Calculated properties

[r2SCAN meta-GGA] excess oxygen atom in a-Ru50Zr50, in one cell, at the highest saddle of the easiest endless path, with nearby atoms Zr 2.07, Ru 2.11, Zr 2.19, Ru 2.34 Å away (remark: a learned potential made the glass): imaginary wavenumber of O with the host held fixed, lowest of its three modes = 98 cm^-1, vibrational wavenumber of O in the frozen host (intermediate of three modes) = 358 cm^-1, highest of the three normal-mode frequencies of oxygen in a rigid host = 443 cm^-1